Calculated properties

r2SCAN+U fit to orders run on Mn3V2O8 (space group Cmce, No. 64), transition: Curie finished: Curie-Weiss temperature from energy mapping = -98 K